DFT results

Crystal & Theory & Remark & Result \\
\hline
the reaction CH2CH(CH2)O* → CH2CHCH2* + O* on Ir(211) & rev-vdW-DF2 & not checked against measurements & reaction energy (each species adsorbed separately) -1.46 eV \\
loss of one H atom from adsorbed CHOH to the Ru(10-11) surface, leaving HCO* and H* & harmonic transition-state theory on rev-vdW-DF2 & this method missed its lab check on barriers & log10 of the forward rate constant in s⁻¹ (200 °C) 8.5; log10 of the forward rate constant in s⁻¹ (300 °C) 9.3; log10 of the forward rate constant in s⁻¹ (400 °C) 9.9; log10 of the backward rate constant in s⁻¹ (300 °C, per site at unit coverages) -0.5 \\